Calculated properties

At the r2SCAN+rVV10 level, CdS2O6F2 [R-3] shows a ΔE<sub>f</sub> of -1.7 eV atom⁻¹. According to r²SCAN, rhombohedral La<sub>2</sub>Rh<sub>7</sub> [R-3m] has a ΔE<sub>f</sub> of -0.5 eV atom⁻¹. At the r2SCAN+rVV10 level, chalcopyrite-type zinc silicon phosphide shows a ΔE<sub>f</sub> of -0.4 eV atom⁻¹. Experiment gives it a formation enthalpy of -123.9 kJ/mol, or -0.321 eV/atom. According to PBEsol, orthorhombic Lu<sub>7</sub>Ni<sub>2</sub>Te<sub>2</sub> [Imm2] has a ΔE<sub>f</sub> of -0.7 eV atom⁻¹. According to r²SCAN, rhombohedral Ti<sub>8</sub>C<sub>4</sub>N [R-3m] has a ΔE<sub>f</sub> of -1.0 eV atom⁻¹. According to HSEsol, Y2ZrO5 [Pnma] has a ΔE<sub>f</sub> of -3.8 eV atom⁻¹. According to r2SCAN+rVV10, tetragonal Ta<sub>2</sub>Te [P4/nmm] has a ΔE<sub>f</sub> of -0.3 eV atom⁻¹. At the r2SCAN+rVV10 level, monoclinic K<sub>2</sub>Pb<sub>2</sub>Te<sub>3</sub> [C2/c] shows a ΔE<sub>f</sub> of -0.8 eV atom⁻¹.